First-principles data

vanadium monoselenide (P6_3/mmc, No. 194), +1% (0001) biaxial strain / DFT-HSE06 (remark: not the ground state) / largest single-site spin moment (m_max) 2.746 Bohr magnetons / strain energy 1.843 meV per atom / average in-plane stress (σxx + σyy)/2 (tensile > 0) 1.507 GPa
LiFeSn2O6 (R3), spins up-up-down / SCAN+rVV10 / largest single-site spin moment (m_max) 4.105 Bohr magnetons / energy relative to the FM-initialized state 0.108 meV per Fe atom
In2MnZnF6 (Fm-3m, No. 225), -1% [110] uniaxial strain / DFT-r2SCAN / largest single-site spin moment (m_max) 4.426 Bohr magnetons / μ_orb of the most magnetic element 0.002 Bohr magnetons / strain energy 0.275 meV per atom / uniaxial tensile stress (negative in compression) -0.639 GPa
CsMnFeCl6 (P-31c, No. 163) / DFT-HSE06 (remark: not the ground state) / largest single-site spin moment (m_max) 4.613 Bohr magnetons
Ba3NiO4 (R-3c), +0.5% biaxial strain in the (0001) plane / HLE16 / largest single-site spin moment (m_max) 1.239 Bohr magnetons
Ba2IrZnO6 (Fm-3m, No. 225) / DFT-r2SCAN / largest single-site spin moment (m_max) 1.571 Bohr magnetons
Y2CoCuO6 (R-3, No. 148) / BEEF-vdW (remark: doubtful) / largest single-site spin moment (m_max) 0.654 Bohr magnetons
LuFe10P2 (P4/nmm, No. 129) / DFT-PBE / largest single-site spin moment (m_max) 2.330 Bohr magnetons
SrBiFeTiO6 (R3, No. 146) / MS2 (remark: not the ground state) / largest single-site spin moment (m_max) 0.854 Bohr magnetons
CrSiO3 (Pmma, No. 51), uud spin arrangement / optB86b-vdW+U / largest single-site spin moment (m_max) 3.710 Bohr magnetons / total energy with respect to the solution started from parallel spins -36.89 meV per Cr atom
K2H4CoSe2O10 (P-1, No. 2), cell parameters taken from K2H4CoS2O10 / DFT-PBEsol / largest single-site spin moment (m_max) 2.561 Bohr magnetons / median energy of optical transitions 8.243 eV
RbRuO3 (P2_1/c, No. 14) / DFT-r2SCAN (remark: not the ground state; doubtful) / largest single-site spin moment (m_max) 0.641 Bohr magnetons
Sc4CoCu3 (P4/mmm), -1.2% biaxial strain in the (001) plane / DFT (LDA) (remark: doubtful) / largest single-site spin moment (m_max) 0.123 Bohr magnetons / strain energy 1.799 meV per atom
FePd3 (Pmmn, No. 59), 90° magnetic spiral / WC / largest single-site spin moment (m_max) 3.284 Bohr magnetons / energy relative to the FM-initialized state 99.19 meV per Fe atom; vs expt.: FePd3 (ordered, Pm-3m): ordered moment 3.1 μB (for Fe)
sodium hexafluoroiridate(IV) (P-31m, No. 162), +1% (0001) biaxial strain / DFT-r2SCAN / largest single-site spin moment (m_max) 0.605 Bohr magnetons
CrTeBr (C2/m, No. 12) / HLE17 / largest single-site spin moment (m_max) 3.746 Bohr magnetons
GdAgSe2 (I4_1md, No. 109), P = 6 GPa / MS0 / largest single-site spin moment (m_max) 6.828 Bohr magnetons
Mn3FePb2F12 (C2, No. 5) / rev-vdW-DF2+U / largest single-site spin moment (m_max) 4.682 Bohr magnetons
Fe6In2N (Fm-3m, No. 225) / DFT-r2SCAN / largest single-site spin moment (m_max) 2.680 Bohr magnetons
PbVS3 (Cmc2_1, No. 36), ferromagnetic order / PBEsol+SOC / largest single-site spin moment (m_max) 0.874 Bohr magnetons / largest orbital moment magnitude on any atom 0.007 Bohr magnetons
LaFeSe3 (Pnma, No. 62), (001)-layered antiferromagnetic order / DFT-HSE06 / largest single-site spin moment (m_max) 3.812 Bohr magnetons
Ca2CoAlO6 (C2/m, No. 12) / HSEsol (remark: doubtful: the run may have ended in a false, metastable or unconverged electronic or spin state) / largest single-site spin moment (m_max) 1.706 Bohr magnetons
NaCrHfO4 (Pmc21) / PBE+U / largest single-site spin moment (m_max) 2.960 Bohr magnetons
V2Pt2S6TeSe (Cm) / HSEsol / largest single-site spin moment (m_max) 1.408 Bohr magnetons